Computed values

Ti<sub>2</sub>W<sub>3</sub>N<sub>5</sub> (Cm) by r²SCANh => cell volume per atom 9.8 Å3/atom
Ba<sub>4</sub>Zn<sub>3</sub>Al<sub>4</sub>Si<sub>16</sub>(110) surface (P-43n) by DFT-r2SCAN => surface energy 0.78 J/m^2
Cu<sub>3</sub>VTe<sub>4</sub> (P3m1) by r²SCAN+rVV10 => maximum local magnetic moment 2.30 μ_B, J<sub>s</sub> 0.00 T, abs((N_↑ − N_↓)/(N_↑ + N_↓)) at E<sub>F</sub> 0.00 %, magnetic energy difference ΔE = E<sub>other</sub> − E<sub>FM</sub> (lowest-energy other order) -17 meV per magnetic atom
IrBiSb (P21/c) by r²SCAN+rVV10 => density ρ 12.35 g/cc, formation energy with respect to competing phases -16 meV atom⁻¹, E<sub>coh</sub> 4.57 eV per atom